Calculated properties

Within GGA-PBE, ordered Sn$_{0.5}$Ge$_{0.5}$ in R$\bar{3}$m (remark: without LO-TO splitting) is found to have a maximum zone-center phonon frequency (no LO-TO splitting) of 237 cm⁻¹.
Sn$_{3}$MgO$_{4}$ in Cm was studied in GGA-PBE, where its incompressibility equals 28 GPa.
ZnMg$_{2}$SSe$_{2}$ in I$\bar{4}$m2 was studied in GGA-PBE, where its electron effective mass equals 0.18 m_0.
Within PBE+D3(BJ), ordered SnS$_{0.5}$Se$_{1.5}$ in C2/m (+1% biaxial strain in the (100) plane) is found to have an average volume per atom of 25.1 Å^3/atom.